Formula  Space group  Case  Functional  Remark  Result
C3H5NTe2  P-1  at the lattice parameters of C3H5NSe2  r2SCAN+D3(BJ)  -  lowest optical phonon frequency at Γ (imaginary shown as negative) 43.65 cm^-1
Pt2Zn4InSi  P-6m2  -  PET-OMAD-S (machine-learned potential)  -  bulk elastic modulus 127 GPa
Fe5Pt2PdNi2  P4/mmm  (100) biaxial strain, ε = +2.4%  SCAN+rVV10  -  density of states N(E) averaged over approximately EF ± 0.2 eV 0.643 states/eV per atom; spin polarisation near the Fermi level -54.89 %; highest spin magnetic moment among all atomic sites 3.175 μB
GaAlTe2  P-6m2  -  r2SCAN+D3(BJ)  -  bulk elastic modulus 25 GPa
In2AlGa3Se6  P-1  P-1 configuration, 40% heteroatomic pairs  MACE-MPA-0 (machine-learned potential)  doubtful: it includes the strain energy of another functional's geometry  energy relative to the Cm ordering -7.711 meV/atom
Pd6MnNiS8  P2/m  +1% axial strain in the [100] direction  PBEsol  -  magnetic moment 0.2 μ_B/atom
BaCu3O4  Cmmm  -2.25% axial strain in the [100] direction  OFR2  doubtful  magnetic moment 0.0 μ_B/atom
Co3Ag2Cu  C2/m  -  SCAN+rVV10  doubtful: it includes the strain energy of another functional's geometry  formation energy 0.3 eV/atom